Simulation summary

At the r2SCAN+U level, V2O3F (space group C2) shows an energy of formation of -2.67 eV per atom.
According to r²SCAN, Mg5Ag4Ge (space group No. 123) has an interband ε2 (0.5 eV) of 77, an interband ε2 (0.75 eV) of 34, an interband ε2 (1 eV) of 44, an interband ε2 (1.25 eV) of 35, an interband ε2 (1.5 eV) of 16 and an interband ε2 (2 eV) of 18.
At the r²SCAN level, Pt5ZnGa2 (space group Cmmm) shows a shear modulus of 77.8 GPa, a Young's modulus of 209 GPa, a Poisson ratio of 0.34, a density of 16.7 g/cm³, a hydrostatic bulk modulus of 218 GPa and a universal anisotropy index of 0.37.
According to r2SCAN+rVV10, Ba8IrZn2 (space group No. 12) has a bulk modulus of 11 GPa.